LDA predicts that Ti<sub>3</sub>Pt<sub>2</sub>CuAl<sub>6</sub> [#44] ((010) biaxial strain, ε = +1%) has a volume of 15 Å³ per atom.